[HSE06] Ga4Al3As4Sb3 [P1], C_As defect (site 3 of 4), 1 in 8: computed max. energy gap near EF = 0.738 eV, computed ε(lowest unoccupied) − ε(highest occupied) = 0.000 eV
[PET-OMat-S (machine-learned potential)] Zr3GeO8 [I-42m], La_Zr defect (8-fold site), 1 in 12: substitutional energy = 1.98 eV
[PET-MAD-S 1.6 (machine-learned potential)] RuGeSi(001) [P4/nmm], 10.7 Å film: surface energy = 0.99 J/m²
[LDA] In6P2As3Sb [C2], In_As^{0} defect (site 3 of 3), 36-atom cell, from the pure elements (remark: doubtful: it includes the strain energy of another functional's geometry): formation energy E_f = 1.64 eV
[rMS-RPBEl] KB2SbO6 [R-3], Ti_Sb defect, 1 in 4: total spin moment ms of the cell = 0.999 Bohr magnetons, max. atomic spin moment ms = 0.110 Bohr magnetons
[r²SCAN+D3(BJ)] GeS2 [P42/nmc], Fe_Ge defect, 1 in 8: unit-cell edge length a = 3.470 Å, unit-cell parameter c = 11.00 Å, avg. dopant–NN distance (4 neighbors) = 2.226 Å, volume change per atom = -0.463 %
[HSE12] HgZn2SSe2 [I-4m2]: computed max. energy gap near EF = 1.709 eV, computed ε(lowest unoccupied) − ε(highest occupied) = 1.709 eV
[r2SCAN] CrTa2NbC4 [R3m], Sn_Nb defect, 1 in 4: mean density of states in a window of roughly ±0.4 eV centred on EF = 0.303 states/eV per atom, spin polarization P close to the Fermi level = 4.20 %, total spin moment ms of the cell = 9.269 Bohr magnetons, max. atomic spin moment ms = 2.316 Bohr magnetons